DFT results

HSE gives substitutional strontium on the aluminum site in w-AlN (charge 0, spin 1/2, about Cs symmetry, nucleus: Sr with 5 N at 2.28 to 2.95 Å, part of the defect, 2.28 Å from the atom with the most spin) (remark: the isotropic part lacks core polarization) a smallest-magnitude principal value of the ⁸⁷Sr hyperfine tensor of 6.36 MHz, an intermediate-magnitude principal value of the ⁸⁷Sr hyperfine tensor of 6.49 MHz and a strontium-87 hyperfine tensor eigenvalue with the largest absolute value of -40.0 MHz.